Task: estimate the B3LYP-D4/C-PCM result for the intermediate in the aqueous cleavage of the Sn-O bond of Sn(OH)3-OSn(OH)3 (a cluster model of SnO2) by F⁻ (no further explicit waters, etchant at 1 mol/L, a path on which the metal first binds the new group; at this point: with the bond whole and a new group other than water on the metal).
Answer: Sn-O bond distance (bond to the leaving group) 2.052 Å, d(Sn–F) of the new bond 2.034 Å and ∠(new bond, bond to LG) 178 °

Q: What does B3LYP-D4/C-PCM give for the first transition state in the aqueous cleavage of the Sn-O bond of Sn(OH)3-OSn(OH)2CH3 (a cluster model of a tin-oxo resist) by H3PO4 (3 further explicit waters, etchant at 1 mol/L, a path on which the metal first binds the new group; at this point: Sn-O forms)?
A: The Sn-O bond distance (bond to the leaving group) is 2.205 Å, the magnitude of the imaginary vibrational frequency is 48 cm^-1, the incipient Sn–O bond length is 3.067 Å and the attack angle relative to the bond to the leaving group is 57 °.

Q: What does B3LYP-D4/C-PCM give for the first intermediate in the aqueous cleavage of the Sn-O bond of Sn(OH)3-OSi(OH)3 (a cluster model of a silicate of Sn) by HCl (3 further explicit waters, etchant at 1 mol/L, its parts already together, a path on which the metal first binds the new group; at this point: with the bond whole and a new group other than water on the metal)?
A: The Sn-O bond distance (bond to the leaving group) is 2.025 Å, the d(Sn–Cl) of the new bond is 2.440 Å and the ∠(new bond, bond to LG) is 95 °.

Q: What does ωB97X-D3(BJ) give for gaseous Sn(O)Me⁺ (singlet, rearranged, cation of: methyloxotin)?
A: The Sn–O distance is 1.856 Å and the Sn–C distance is 3.289 Å.

Q: What does B3LYP-D4/C-PCM give for the first intermediate in the aqueous cleavage of the Sn-O bond of Sn(OH)3-OSn(OH)2CH3 (a cluster model of a tin-oxo resist) by H2O2 (keeping its O-O bond) (3 further explicit waters, etchant at 1 mol/L, a path on which the metal first binds the new group; at this point: with the bond whole and a new group other than water on the metal)?
A: The Sn-O bond distance (bond to the leaving group) is 2.184 Å.

Q: What does B3LYP-D4/C-PCM give for the second transition state in the aqueous cleavage of the Sn-O bond of Sn(OH)3-OSi(OH)3 (a cluster model of a silicate of Sn) by HF with H3O⁺ (3 further explicit waters, etchant at 1 mol/L, its parts already together, a path on which the metal first binds the new group; at this point: 2 H transfers)?
A: The Sn-O bond distance (bond to the leaving group) is 2.129 Å and the magnitude of the imaginary vibrational frequency is 622 cm^-1.

Task: estimate the ωB97X-D3(BJ) result for gaseous SnO (name: tin monoxide).
Answer: Sn–O distance 1.810 Å

Task: estimate the B3LYP-D4/C-PCM result for the first transition state in the aqueous cleavage of the Sn-O bond of Sn(CH3)(OH)2-OSn(OH)2CH3 (a cluster model of a tin-oxo resist) by two HF (3 further explicit waters, etchant at 1 mol/L, its parts already together, a path on which the metal first binds the new group; at this point: Sn-F forms).
Answer: Sn-O bond distance (bond to the leaving group) 2.072 Å, magnitude of the imaginary vibrational frequency 54 cm^-1, incipient Sn–F bond length 3.094 Å and attack angle relative to the bond to the leaving group 84 °

Q: What does B3LYP-D4/C-PCM give for the second intermediate in the aqueous cleavage of the Sn-O bond of Sn(CH3)(OH)2-OSn(OH)2CH3 (a cluster model of a tin-oxo resist) by HF (3 further explicit waters, etchant at 1 mol/L, a path on which the metal first binds the new group; at this point: with the bond whole and a new group other than water on the metal)?
A: The Sn-O bond distance (bond to the leaving group) is 2.207 Å, the d(Sn–F) of the new bond is 2.059 Å and the ∠(new bond, bond to LG) is 166 °.

Task: estimate the ωB97X-D3(BJ) result for gaseous SnOCl2 (name: dichlorooxotin).
Answer: Sn–O distance 1.807 Å, tin–chlorine distance (centre to ligand) 2.281 Å, bond angle ∠(Cl–Sn–Cl) 103 ° and Cl–Sn–O angle 128 °

Task: estimate the B3LYP-D4/C-PCM result for intermediate 1 in the scission of the Sn-O bond of SnO2 (cluster model Sn(OH)3-OSn(OH)3) by the HF2⁻ anion in an aqueous medium (1 further explicit water, etchant at 1 mol/L, a path on which the metal first binds the new group; at this point: with the bond whole and a new group other than water on the metal).
Answer: Sn-O bond distance (bond to the leaving group) 2.082 Å, d(Sn–F) of the new bond 2.025 Å and ∠(new bond, bond to LG) 175 °

Q: What does B3LYP-D4/C-PCM give for the 3rd TS for Sn-O cleavage with HF2⁻(aq) as the etching species and the Sn(OH)3-OSn(OH)3 cluster standing in for SnO2 (1 further explicit water, etchant at 1 mol/L, a path on which the metal first binds the new group; at this point: Sn-F forms and H transfer)?
A: The Sn-O bond distance (bond to the leaving group) is 2.159 Å, the magnitude of the imaginary vibrational frequency is 53 cm^-1, the incipient Sn–F bond length is 2.931 Å and the attack angle relative to the bond to the leaving group is 80 °.